formula	space group	theory	remark	result
Cs2NaSbSe4	I-42m	r2SCAN	doubtful	m$_{h}$* (harmonic average over directions) 1.945 m_e
CaF$_{8}$Y$_{2}$	C2/m	r2SCAN	doubtful	m$_{h}$* (harmonic average over directions) 6.054 m_e
Ba$_{2}$Sb$_{2}$Sr	P-3m1	vdW-DF2	-	m$_{h}$* (harmonic average over directions) 0.283 m_e
Au$_{3}$NbSe$_{2}$Te$_{2}$	Cmm2	LDA	-	m$_{h}$* (harmonic average over directions) 0.353 m_e
BrH$_{4}$IRb$_{6}$	C2/m	optB88-vdW	doubtful	m$_{h}$* (harmonic average over directions) 1.931 m_e
Sr2SiO4	Fddd	MS0	doubtful	m$_{h}$* (harmonic average over directions) 2.301 m_e
As$_{4}$SiSnZn$_{2}$	I-42m	TASK	-	m$_{h}$* (harmonic average over directions) 0.160 m_e
AsBiSr$_{2}$Zn	P2$_{1}$/m	r2SCAN	-	m$_{h}$* (harmonic average over directions) 0.104 m_e
BaS$_{6}$Sc$_{2}$Sr	Cm	mTASK	-	m$_{h}$* (harmonic average over directions) 1.218 m_e
Ba$_{3}$Lu$_{4}$O$_{9}$	R32	r2SCAN+D3(BJ)	-	m$_{h}$* (harmonic average over directions) 1.048 m_e
Cu2ZnSiSe2Te2	Fmm2	r2SCAN	-	m$_{h}$* (harmonic average over directions) 0.237 m_e; maximum phonon frequency at Γ (simulation cell) 371.4 1/cm
S$_{8}$Ti$_{3}$Zr	R-3m	HSE06	-	m$_{h}$* (harmonic average over directions) 0.318 m_e